DFT results

According to DFT-PBE, Sc4AlRu3 (Im-3m) has a bulk modulus K of 127 GPa.
At the DFT-PBE level, a Se-for-P substitution in Al2PAs (R3m) (1 in 7) shows a substitution energy of 0.7 eV.